{"formula": "Na0.5Ag0.5Ta0.5Nb0.5O3/LaAlO3 (substrate: Na0.5Ag0.5Ta0.5Nb0.5O3(001))", "xc": "a dielectric-dependent hybrid with spin–orbit coupling", "VBO (Na0.5Ag0.5Ta0.5Nb0.5O3 relative to LaAlO3) [eV]": 0.535, "computed Eg(Na0.5Ag0.5Ta0.5Nb0.5O3) [eV]": 2.945, "computed Eg(LaAlO3) [eV]": 5.332}
{"formula": "orthorhombic ZrTe5 (010)/cubic NiAl (110) interface", "xc": "r²SCAN+rVV10", "work of separation W_sep [J m-2]": 0.81, "minimum distance across the interface d_min [angstrom]": 2.50, "contact potential difference Φ(ZrTe5) − Φ(NiAl) [eV]": -0.28}
{"formula": "W2B/Ge (110) Schottky junction", "xc": "r²SCAN", "interfacial energy [J m-2]": 2.05}
{"formula": "tetragonal Y2BiO2 (103)/tetragonal InGaP2 (100) [zincblende (110)] interface", "xc": "r²SCAN+rVV10", "minimum distance across the interface d_min [angstrom]": 2.25, "dipole-induced potential shift at the interface [eV]": -1.24}
{"formula": "film of orthorhombic CoB (001) on hexagonal perovskite Ba5Nb4O15 (0001)", "xc": "r²SCAN+rVV10 with HSE06 band edges", "remark": "this method failed a lab check: a barrier's change between two metals on one substrate", "Schottky barrier height for electrons [eV]": 0.22, "Schottky barrier height for holes [eV]": 3.88}
{"formula": "P42/mnm IrO2(110) on P4/nmm LaOF(001)", "xc": "r²SCAN+rVV10 with HSE06 band edges", "remark": "this method failed a lab check: a barrier's change between two metals on one substrate", "Schottky barrier height for electrons [eV]": 4.27, "Schottky barrier height for holes [eV]": 2.12}
{"formula": "In (101)/BaO-terminated BaZrO3 (001) (cubic perovskite structure)", "xc": "r²SCAN+rVV10 with HSE06 band edges", "Schottky barrier height for electrons [eV]": 1.11}
{"formula": "Pm-3m TiRe(100) on P-4m2 AlInP2(100) [zincblende (110)]", "xc": "r²SCAN+rVV10", "remark": "this method failed a lab check: work of separation", "work of separation W_sep [J m-2]": 3.94}
{"formula": "tetragonal Ni3P (101)/monoclinic Ti8Se3 (001) interface", "xc": "r²SCAN+rVV10", "work of separation W_sep [J m-2]": 3.54, "minimum distance across the interface d_min [angstrom]": 2.26, "contact potential difference Φ(Ni3P) − Φ(Ti8Se3) [eV]": 1.26}
{"formula": "Ni5Ga3/InAlP2 (001) Schottky junction", "xc": "r²SCAN with HSE06 band edges", "remark": "this method failed its lab check", "Schottky barrier height for electrons [eV]": 1.21, "Schottky barrier height for holes [eV]": 1.02}
{"formula": "Zr3In/ZnTe (110) Schottky junction", "xc": "r²SCAN", "interfacial energy [J m-2]": -0.28}
{"formula": "cubic BaZrO3 (100) on top of tetragonal TeO2 (101)", "xc": "r²SCAN+rVV10 with HSE06 band edges", "VBO (BaZrO3 relative to TeO2) [eV]": 0.02, "CBO (BaZrO3 relative to TeO2) [eV]": 0.58}
{"formula": "C40 NbGe2 (10-10)/orthorhombic Ba2ZnSb2 (010) interface", "xc": "r²SCAN+rVV10", "remark": "this method failed a lab check: work of separation", "work of separation W_sep [J m-2]": 1.08}
{"formula": "tetragonal ZnSnP2 (100) on top of chalcopyrite MgGeP2 (001)", "xc": "HSE", "remark": "not checked against measurements", "VBO (ZnSnP2 relative to MgGeP2) [eV]": 0.32, "CBO (ZnSnP2 relative to MgGeP2) [eV]": -0.04}
{"formula": "HfPd3/AlGaAs2 (001) Schottky junction", "xc": "r²SCAN", "interfacial energy [J m-2]": 1.18}
{"formula": "trigonal MgAl2C2 (0001)/tetragonal RbAgO (100) interface", "xc": "r²SCAN+rVV10", "work of separation W_sep [J m-2]": 0.63, "minimum distance across the interface d_min [angstrom]": 1.80, "dipole-induced potential shift at the interface [eV]": 2.17}